Compound & System & Theory & Remark & Result \\
\hline
amorphous HfO2 with 6.7 OH per nm² & F atom (bonded to Hf of the surface; accepting an H bond from O) of reacted F2 (split into 2 × F (on Hf)), coverage 0.84 per nm² & PBEsol ΔSCF on r2SCAN+rVV10 geometries & not checked against measurements; one small patch, and a learned potential made the glass; other products may be lower & F 1s XPS chemical shift referenced to the F-bonded F atom of gas-phase F2 -7.57 eV \\
dried amorphous SiO2, with strained, exposed Si and 1.4 free OH per nm² & F atom (bonded to Si of the surface) of reacted BF3 (split into BF2 (on O) and F (on Si)), coverage 0.69 per nm² & HSE06 ΔSCF on r2SCAN+rVV10 geometries & not checked against measurements; one small patch, and a learned potential made the glass; the surface is metastable, as it has a lower form; other products may be lower & F 1s core-electron binding energy shift (ΔCEBE) relative to F bound to B in an isolated BF3 molecule -2.11 eV \\